First-principles data

crystal; case; method; remark; ⁷¹Ga QCC (C_Q) [MHz]; asymmetry parameter of the nuclear quadrupole interaction
low-density a-InGaZnO4 (ρ = 5.24 g/cm³); Ga atom (bonded to 4 O at 1.79 to 1.91 Å), pristine structure from quench run 7; r²SCAN; "such values missed their lab check; a learned potential made the glass"; -23.7; 0.54